CCSD(T)//ωB97X-D3(BJ) run on reaction TeO2(g) + e⁻ → TeO⁺(g) + O(g) + 2e⁻ (remark: not checked against measurements) finished: thermodynamic threshold (T = 0 K) = 13.06 eV
DFT (r2SCAN) run on Ga2O3 in the amorphous phase, O atom (bonded to 3 Ga; 3.51 Å from the defect) at interstitial H (charge +1; as a hydroxyl; nearest metals Ga at 2.5 Å, Ga at 2.6 Å, Ga at 2.9 Å, Ga at 3.0 Å and Ga at 3.3 Å) (remark: such values missed their lab check; a learned potential made the glass) finished: ¹⁷O QCC (C_Q) = 3.76 MHz, EFG asymmetry parameter η = 0.77